Calculated properties

DD-r2SCAN predicts that a Mg substitutional on Ga adjacent to a Be substitutional on Ga in monoclinic gallium sesquioxide (lowest formation energy configuration for each q) (remark: not checked against measurements) has a defect relaxation volume for q = 0 of 0.1 Å3, a dE_f/dε for biaxial strain in the (001) plane, tension positive, q = 0 of -11 meV/% and a dE_f/dε (uniaxial stress ∥ [100], tensile ε > 0, q = 0) of 19 meV/%.
DFT-r2SCAN predicts that diffusion of interstitial Br in gold dialuminide (space group Fm-3m) (highest TS for 3D diffusion, Br coordination: 5 Al + 2 Au, off-lattice host Al) (remark: rough, from a coarse k-mesh) has a V_rel of 28.7 Å3.
DFT-r2SCAN predicts that Hf on Ge's site next to N on O's site in α-quartz GeO2 (space group P3121) (in its lowest form at each charge) (remark: the pair may not be bound; not checked against measurements) has a defect relaxation volume for q = 0 of 17.3 Å3.
DFT-PBEsol gives Cd on Zn's site next to a vacancy of Zn in wurtzite ZnO (space group P63mc) (in the lowest form on its migration path) (remark: a rival form or path lies close; not checked against measurements) a relaxation volume (charge state -2, electron reservoir at the VBM) of 6.2 Å3 and a relaxation volume ΔV_rel of the -2 charge state, Fermi energy at the conduction band edge of 3.1 Å3.
DFT-HSE06 predicts that a Nb substitutional on Hf adjacent to a Mg substitutional on Hf in monoclinic hafnium(IV) oxide (space group P2₁/c) (lowest formation energy configuration for each q) (remark: not checked against measurements) has a relaxation volume (charge state -1, electron reservoir at the VBM) of -3.7 Å3, a relaxation volume ΔV_rel of the -1 charge state, Fermi energy at the conduction band edge of -3.7 Å3, a dΔE_f/dε for (001) in-plane biaxial strain (positive in tension), q = -1, ε_F = 0 at the VBM of 44 meV/% and a strain derivative of the defect formation energy under uniaxial tension along [100], charge state -1, Fermi level at the VBM of -18 meV/%.
DD-r2SCAN gives a F substitutional on N adjacent to a Cd substitutional on Ga in wurtzite gallium mononitride (lowest formation energy configuration for each q) (remark: not checked against measurements) a relaxation volume (charge state +1, electron reservoir at the VBM) of 11.9 Å3, a relaxation volume ΔV_rel of the +1 charge state, Fermi energy at the conduction band edge of 17.9 Å3, a dΔE_f/dε for (001) in-plane biaxial strain (positive in tension), q = +1, ε_F = 0 at the VBM of -265 meV/%, a minimum ∂E_form/∂ε over orientations, uniaxial tension along [100] with lateral relaxation, charge state +1, Fermi level at E_v of -100 meV/% and an upper limit over orientations of the formation energy vs. tensile strain slope, uniaxial stress along [100], charge +1, Fermi energy at the valence band edge of -84 meV/%.
HSEsol predicts that Mg on Al's site next to Zr on Al's site in α-Al2O3 (space group R-3c) (in its lowest form at each charge) (remark: not checked against measurements) has a defect relaxation volume for q = 0 of 13.9 Å3, a dE_f/dε for biaxial strain in the (001) plane, tension positive, q = 0 of -393 meV/%, a minimum ∂E_form/∂ε over orientations, uniaxial tension along [100] with lateral relaxation, charge state 0 of -149 meV/% and a rate of change of the formation energy with uniaxial-stress tensile strain along [100], q = 0, highest value over orientations of -128 meV/%.
DD-r2SCAN predicts that Sr on La's site next to interstitial H in rhombohedral LaAlO3 (space group R-3c) (in its lowest form at each charge) (remark: rough, as the host's stress is far from linear; the pair may not be bound; not checked against measurements) has a relaxation volume (charge state -2, electron reservoir at the VBM) of 6.8 Å3, a relaxation volume ΔV_rel of the -2 charge state, Fermi energy at the conduction band edge of 9.4 Å3, a dΔE_f/dε for (001) in-plane biaxial strain (positive in tension), q = -2, ε_F = 0 at the VBM of -62 meV/%, a minimum ∂E_form/∂ε over orientations, uniaxial tension along [100] with lateral relaxation, charge state -2, Fermi level at E_v of -140 meV/% and an upper limit over orientations of the formation energy vs. tensile strain slope, uniaxial stress along [100], charge -2, Fermi energy at the valence band edge of 64 meV/%.